First-principles data

gas-phase reaction GeMe3(NiPr2) → GeHMe3 + iPrN=CMe2 by transition-state theory on ωB97M(2)//PBE0-D3(BJ) (remark: not checked against measurements) → log10 of the high-pressure-limit rate constant in s⁻¹ at 200 °C -19.9, log10 of the high-pressure-limit rate constant in s⁻¹ at 300 °C -14.1, log10 of the high-pressure-limit rate constant in s⁻¹ at 400 °C -10.1
gas-phase reaction GeH3(nPr) → GeH2 + C3H8 by transition-state theory on PBE0-D3(BJ) (remark: not checked against measurements) → log10 of the high-pressure-limit rate constant in s⁻¹ at 200 °C -12.7, log10 of the high-pressure-limit rate constant in s⁻¹ at 300 °C -8.1, log10 of the high-pressure-limit rate constant in s⁻¹ at 400 °C -4.8
gas-phase reaction SnH3(NiPr2) → SnH4 + iPrN=CMe2 by transition-state theory on r2SCAN-D4//PBE0-D3(BJ) (remark: not checked against measurements) → log10 of the high-pressure-limit rate constant in s⁻¹ at 200 °C -11.0, log10 of the high-pressure-limit rate constant in s⁻¹ at 300 °C -6.7, log10 of the high-pressure-limit rate constant in s⁻¹ at 400 °C -3.7
gas-phase reaction Mg(tBu)2 → MgH(tBu) + Me2C=CH2 by transition-state theory on PBE0-D3(BJ) (remark: not checked against measurements) → log10 of the high-pressure-limit rate constant in s⁻¹ at 200 °C -0.2, log10 of the high-pressure-limit rate constant in s⁻¹ at 300 °C 2.3, log10 of the high-pressure-limit rate constant in s⁻¹ at 400 °C 4.1
gas-phase reaction PH2Br → PH + HBr by transition-state theory on PBE0-D3(BJ)//ωB97M-V (remark: not checked against measurements; the products need a change of spin) → log10 of the high-pressure-limit rate constant in s⁻¹ at 200 °C -18.1, log10 of the high-pressure-limit rate constant in s⁻¹ at 300 °C -12.4, log10 of the high-pressure-limit rate constant in s⁻¹ at 400 °C -8.4
gas-phase reaction ZnCl(OiPr) → ZnCl(OH) + propene by transition-state theory on ωB97M(2)//PBE0-D3(BJ) (remark: not checked against measurements) → log10 of the high-pressure-limit rate constant in s⁻¹ at 200 °C -13.6, log10 of the high-pressure-limit rate constant in s⁻¹ at 300 °C -8.7, log10 of the high-pressure-limit rate constant in s⁻¹ at 400 °C -5.3
gas-phase reaction SnMe3(NHEt) → SnHMe3 + HN=CHMe by transition-state theory on CCSD(T)//PBE0-D3(BJ) (remark: not checked against measurements) → log10 of the high-pressure-limit rate constant in s⁻¹ at 200 °C -14.7, log10 of the high-pressure-limit rate constant in s⁻¹ at 300 °C -9.8, log10 of the high-pressure-limit rate constant in s⁻¹ at 400 °C -6.4
the gas-phase reaction InEtCl2 → InHCl2 + C2H4 by transition-state theory on ωB97M(2)//PBE0-D3(BJ) (remark: not checked against measurements) → log10 of the high-pressure-limit rate constant in s⁻¹ at 200 °C -10.6, log10 of the high-pressure-limit rate constant in s⁻¹ at 300 °C -6.5, log10 of the high-pressure-limit rate constant in s⁻¹ at 400 °C -3.6